Simulation summary

According to ωB97M-V//ωB97X-D3(BJ), gaseous MgCl(NCO) (name: chloro(isocyanato)magnesium) (remark: not checked against measurements) has an ionization energy without geometry relaxation of 10.81 eV, an adiabatic ionisation energy of 10.53 eV, a vertical electron affinity (VEA) of 0.42 eV, an adiabatic electron affinity (EA_a) of 1.04 eV and a first VDE of the corresponding monoanion of 1.83 eV.
At the ωB97M-V//ωB97X-D3(BJ) level, gaseous LiBr (name: lithium bromide) (remark: not checked against measurements) shows an ionization energy without geometry relaxation of 9.19 eV, an adiabatic ionisation energy of 8.94 eV, a vertical electron affinity (VEA) of 0.45 eV, an adiabatic electron affinity (EA_a) of 0.50 eV and a first VDE of the corresponding monoanion of 0.53 eV.
At the r2SCAN-D4//ωB97X-D3(BJ) level, gaseous BBr2 (name: boron dibromide) (remark: not checked against measurements) shows an ionization energy without geometry relaxation of 8.53 eV, a vertical electron affinity (VEA) of 0.73 eV, an adiabatic electron affinity (EA_a) of 1.38 eV and a first VDE of the corresponding monoanion of 2.23 eV.
According to r2SCAN-D4//ωB97X-D3(BJ), gaseous SiHFBrI (name: bromofluoroiodosilane) (remark: this method's mean absolute error is over its lab check's limit) has an ionization energy without geometry relaxation of 9.90 eV.